Crystal	Symmetry	Case	Theory	Remark	Result
nickel silicide (Ni2Si)	Pnma	free-standing 0.74 nm thick (010) film, at 300 K, for charge transport in the [100] direction in a slab of 4 atomic planes	RPBE on rescaled r²SCAN geometries	not checked against measurements	ballistic-limit G/W (chemical potential shift Δμ = -0.2 eV) 3.93 G₀/nm; ballistic-limit G/W (chemical potential shift Δμ = -0.1 eV) 4.37 G₀/nm; ballistic-limit G/W (chemical potential shift Δμ = +0.1 eV) 6.45 G₀/nm; ballistic-limit G/W (chemical potential shift Δμ = +0.2 eV) 6.84 G₀/nm
diamond-cubic Ge	Fd-3m	B on Ge's site next to interstitial Li, at the measured lattice, charge 0, C3v symmetry, local vibrational mode: the highest of 4, mainly a stretch of Ge-B	PBEsol	may depend on the cell's size and k-points	vibrational frequency in the harmonic approximation 569 cm^-1
Y2O3 in non-crystalline form	-	reaction Y-O + HCl → Y-Cl + H-O of one molecule with one Y-O bond, for one 2.16 Å bond chosen as representative, with 5 O around the Y under attack and 4 Y around the leaving O, at 103°, 116° and 137° to the bond	r²SCAN on r²SCAN+rVV10 geometries	the same calculation in r2SCAN+rVV10 missed its lab check on reaction energies; a learned potential made the glass; other bonds change too; the search is unsure in glasses with a metal; the molecule falls apart with no barrier; the attacked bond doesn't fully break; includes a lasting rearrangement of the glass	reaction energy relative to the gas-phase molecule and the pristine glass (negative = exothermic) -0.02 eV
P-4m2 Si3Ge with 7.5×10²⁰ Be atoms/cm³ occupying 2.08% of the Si positions	-	ordered alloy, periodic neutral dopants, site beside 2 Si and 2 Ge, undoped r2SCAN lattice, site symmetry mm2, no SOC	TASK on r²SCAN geometries	the same calculation in HSE06 missed its lab check; another form is close in energy, and other methods may prefer it	rigid-band m*_opt of the dopant-free host at matched hole concentration 0.344 mₑ; unscreened plasma frequency ħω_p (rigid-band model of the undoped host, same hole density) 2.46 eV
amorphous GaF3	-	reaction Ga* + F* + Zn(C2H5)2(g) → Ga(C2H5)* + ZnF(C2H5)(g) at a top Ga atom (originally bonded to 5 F), 1.39 nm² cell	r²SCAN+rVV10	not checked against measurements; one site of one small amorphous model	ligand uptake energy (negative = exothermic) -0.95 eV
a-Ga-Zn-O (cation ratio Ga:Zn = 2:1)	-	O atom (bonded to 3 Ga; 3.87 Å from the defect) at interstitial H (charge +1; as a hydroxyl; nearest metals Ga at 2.2 Å, Ga at 2.4 Å, Ga at 2.6 Å, Ga at 3.1 Å and Zn at 3.3 Å)	HSE06 on r²SCAN geometries	such values missed their lab check; a learned potential made the glass	¹⁷O quadrupolar coupling constant C_Q 5.15 MHz
tantalum carbide (Ta2C)	P-3m1	N trapped at a vacancy of C, N adjacent to 6 Ta	r2SCAN	rough, from a coarse k-mesh	Ω_rel -1.1 Å³
CuAu-I ordered InGaAs2	-	Sn replacing In paired with H in an interstitial position, In and Ga in alternate (001) planes (the real alloy is mostly random), charge 0, Cs symmetry, local vibrational mode: the 2nd highest of 3, a bend or wag of H across its bond to Sn	PBEsol at r²SCAN's lattice	-	harmonic frequency calculated in the 64-atom host supercell with one k-point 699 cm^-1
metathesis reaction SiCl2(CH3)2 + Al(CH3)3 → SiCl(CH3)3 + Al(CH3)2Cl in the gas phase	-	-	CCSD(T)//ωB97X-D3(BJ)	not checked against measurements	enthalpy of reaction at 298 K -76.2 kJ mol⁻¹
bixbyite In2O3	-	Mo replacing In paired with an In vacancy, charge 0, on the In site with 6 O at 2.18 Å and the In site with 6 O at 2.13 to 2.23 Å, atom: In with 6 O at 2.09 to 2.62 Å, 3.4 Å from the defect	PBEsol ΔSCF on r²SCAN geometries	such values missed their lab check, which had only other elements	In 3d XPS chemical shift vs. the equivalent site in the defect-free crystal 0.03 eV; In 3d XPS chemical shift vs. the mean of all indium sites in the defect-free crystal 0.04 eV
Zn in place of one Sc atom 4.8 Å below the Sc-terminated ScSi(010) surface	-	axes c < a < b	BEEF-vdW on rescaled rev-vdW-DF2 geometries	the same calculation in rev-vdW-DF2 missed its lab check on pure metals	substitutional formation energy E_form (Zn supplied by solid zinc, Sc removed to solid scandium) 2.61 eV
a free-standing (001) film of 6 cation layers cut from tetragonal (P42/nmc) ZrO2	-	indexed on a 3.6 × 3.6 × 5.2 Å cell, with 2 HF taken up on each face per 26 Å² cell	LDA on r²SCAN+rVV10 geometries	not checked against measurements; the bare film is only metastable; it may have no barrier to the lower form; only metastable	binding energy per adsorbed HF relative to the pristine film (negative for favorable binding) -2.019 eV